Simulation summary

With r2SCAN, we obtain for MgScSn2 in P4/mmm, No. 123 a density of states within about 0.2 eV of the Fermi level of 0.513 states/eV per atom, a Drude plasma energy (mean over directions) of 6.320 eV, a Drude plasma energy (in the basal plane) of 6.695 eV, a Drude plasma energy (along c) of 5.492 eV, a resistivity times mean free path, ρλ (mean over directions) of 10.71 10⁻¹⁶ Ω m² and a resistivity times mean free path, ρλ (in the basal plane) of 9.815 10⁻¹⁶ Ω m².
Calculations on Si2Sn in P4/nmm, No. 129 with HSE06 yield a density of states within about 0.2 eV of the Fermi level of 0.173 states/eV per atom.
With HSE06, we obtain for SrRuP in P4/nmm, No. 129 a density of states within about 0.2 eV of the Fermi level of 0.427 states/eV per atom.
Calculations on In in I4/mmm with HISS yield a density of states within about 0.2 eV of the Fermi level of 0.361 states/eV per atom and a mean Fermi velocity of 18.15 10⁵ m/s.
Calculations on Hf3Ti2In in Cmmm with r2SCAN yield a density of states within about 0.2 eV of the Fermi level of 1.110 states/eV per atom.
Calculations on TaNbWRu3 in Pm, No. 6 with WC yield a density of states within about 0.2 eV of the Fermi level of 0.455 states/eV per atom.
With r2SCAN, we obtain for TaCo2B4 in Immm, No. 71 a density of states within about 0.2 eV of the Fermi level of 0.246 states/eV per atom.
Calculations on Ni2In3 in P-3m1, No. 164 (under uniaxial strain of +1.6% in the [11-20] direction, other dimensions fixed) with r2SCAN+rVV10 yield a density of states within about 0.2 eV of the Fermi level of 0.318 states/eV per atom, an energy relative to the unstrained cell of 2.435 meV/atom and a uniaxial stress, positive in tension of 2.704 GPa.